Computed values

Calculations on ScPt2 (Pnma) with r2SCAN meta-GGA yield an ε′(633 nm) of 0.74 and an optical dielectric constant (imaginary part, 633 nm) of 22. Calculations on SrNiGe3 (I4mm) with r2SCAN meta-GGA yield an ε′(633 nm) of 5.4 and an optical dielectric constant (imaginary part, 633 nm) of 21. With r2SCAN meta-GGA, we obtain for tetragonal Rh2ZnIn (P4/mmm) an ε′(633 nm) of -0.15 and an optical dielectric constant (imaginary part, 633 nm) of 19. Calculations on orthorhombic ordered Sr0.5Ca0.5PdGa2 (Amm2) with r2SCAN meta-GGA yield an ε′(633 nm) of -6.1 and an optical dielectric constant (imaginary part, 633 nm) of 12. With r²SCAN+rVV10, we obtain for LaMg2Bi2 (P-3m1) an ε′(633 nm) of 15 and an optical dielectric constant (imaginary part, 633 nm) of 9.9. With r2SCAN meta-GGA, we obtain for hexagonal Hf4AlC2S (P-6m2) an ε′(633 nm) of 0.44 and an optical dielectric constant (imaginary part, 633 nm) of 16. With r2SCAN meta-GGA, we obtain for Rh7Ga3 (C2/m) an ε′(633 nm) of -7.4 and an optical dielectric constant (imaginary part, 633 nm) of 30. With r2SCAN meta-GGA, we obtain for orthorhombic LaMgPtAl (Amm2) an ε′(633 nm) of -0.94 and an optical dielectric constant (imaginary part, 633 nm) of 22.